ZrV2SnSe8 in P-3m1, magnetic moments reversed on every other (0001) plane
functional: rev-vdW-DF2
DOS within ~0.4 eV of E_F: 0.528 states/eV per atom
max. atomic spin moment m_s: 1.272 Bohr magnetons
energy relative to the ferromagnetically initialized configuration: -0.27 meV per V atom

AuCuGaAl in F-43m
functional: HSE06
DOS within ~0.2 eV of E_F: 0.368 states/eV per atom
average band velocity magnitude at E_F: 9.944 10⁵ m/s

TiTa2Fe3 in P4/mmm
functional: MACE-MPA-0 (machine-learned potential)
E_f: -0.23 eV/atom

C12H12N2S2 in P-1, at 3 GPa
functional: r2SCAN+D3(BJ)
V/N: 8.7 Å3/atom